First-principles data

Formula & System & Method & Remark & Result \\
\hline
V_O + H near the Al2O3/GaN(0001) interface & interface 2, GaN (000-1) (N face)/amorphous Al2O3, d = 1.1 Å into the Al2O3 & HISS & one site in one model; the defect moves or rebonds away from this site; a lower structure may be missing; the passivant doesn't stay bonded at the defect; its depth differs with its charge; not checked against measurements & passivation reaction energy (negative if exothermic) exchanging atoms with H2 molecules (Fermi level at mid-gap of GaN) 0.64 eV \\
C_O-H complex near the a-HfO2/a-InGa3Zn2O8 interface & 6.8 Å deep in a-InGa3Zn2O8, measured from interface 2 & r2SCAN meta-GGA & one site in one model; the defect moves or rebonds away from this site; an unsure charge correction; the passivant doesn't stay bonded at the defect; includes a wider rearrangement of the stack; not checked against measurements & passivation reaction energy (negative if exothermic) exchanging atoms with H2 molecules (Fermi level at mid-gap of amorphous InGa3Zn2O8) -1.23 eV \\
Si DB (N_3 back-bonds) with added H near the Si3N4/GaN(1-100) interface & 4.5 Å deep in a-Si3N4, measured from interface 1 & r2SCAN meta-GGA & one site in one model; a lower structure may be missing; not checked against measurements & passivation reaction energy (negative if exothermic) exchanging atoms with H2 molecules (Fermi level at mid-gap of GaN) -0.22 eV \\
N_Si + H near the HfO2/Si(001) interface & depth 8.2 Å in the Si, lower (001) face against HfO2, interface 2 & HSE06 hybrid DFT & one site in one model; the passivant doesn't stay bonded at the defect; not checked against measurements & passivation reaction energy (negative if exothermic) exchanging atoms with H2 molecules (Fermi level at mid-gap of Si) -0.64 eV \\
Ga vacancy with added 3 H near the interface of amorphous Al2O3 on β-Ga2O3(-201) & site 2.3 Å deep in the β-Ga2O3 layer from interface 1 & HSE06 hybrid DFT & one site in one model; not checked against measurements & passivation reaction energy (negative if exothermic) exchanging atoms with H2 molecules (Fermi level at mid-gap of β-Ga2O3) -8.18 eV \\
Si vacancy with added H near the interface of pseudomorphic Si0.75Ge0.25 on Si(001) & depth in Si0.75Ge0.25 = 3.4 Å, relative to interface 1 & r2SCAN meta-GGA & one site in one model; not checked against measurements & passivation reaction energy (negative if exothermic) exchanging atoms with H2 molecules (Fermi level at mid-gap of Si0.75Ge0.25) -0.48 eV \\
H-decorated O vacancy near the interface of amorphous La2O3 on amorphous SiO2 & 3.1 Å deep in a-La2O3, measured from interface 1 & r2SCAN meta-GGA & one site in one model; a lower structure may be missing; the passivant doesn't stay bonded at the defect; includes a wider rearrangement of the stack; not checked against measurements & passivation reaction energy (negative if exothermic) exchanging atoms with H2 molecules (Fermi level at mid-gap of amorphous La2O3) -0.81 eV \\
C_O-H complex near the a-SiO2/a-InGaZnO4 interface & 4.0 Å deep in a-InGaZnO4, measured from interface 1 & HSE06 hybrid DFT & one site in one model; includes a wider rearrangement of the stack; an unsure charge correction; the passivant doesn't stay bonded at the defect; not checked against measurements & passivation reaction energy (negative if exothermic) exchanging atoms with H2 molecules (Fermi level at mid-gap of amorphous InGaZnO4) -1.94 eV \\
a Ge vacancy with added H near the interface of pseudomorphic Si0.5Ge0.5 on Si(001) & 3.5 Å into the Si0.5Ge0.5 from interface 1 & HISS & one site in one model; not checked against measurements & passivation reaction energy (negative if exothermic) exchanging atoms with H2 molecules (Fermi level at mid-gap of Si0.5Ge0.5) -0.85 eV \\